Simulation summary

Task: estimate the PBEsol result for Ba₂NF (P3̄m1) (ε_biax = +1.5% in the (0001) plane).
Answer: mh* (harmonic average over directions) 2.097 mₑ, E_strained − E_unstrained 2.746 meV atom⁻¹ and direction-averaged in-plane stress σip (positive for tension) 1.828 GPa

Task: estimate the PBEsol result for BaPbTi2O6 (Pmm2) (remark: doubtful).
Answer: mh* (harmonic average over directions) 0.881 mₑ